DFT results

Formula; Space group; Functional; Result
orthorhombic FeIrSi; Pnma, No. 62; DFT-r2SCAN; formation energy -0.44 eV/atom
Rb2Ba5Hf2O8; I4mm; r2SCAN+rVV10; "density 5.19 g/cc; cohesive energy E_c 5.69 eV/atom"
monoclinic FeTiTaO6; C2/m, No. 12; r2SCAN+U; formation energy -2.77 eV/atom
orthorhombic CsGaAs4; Pnma, No. 62; DFT-HSE06; theoretical energy gap 0.84 eV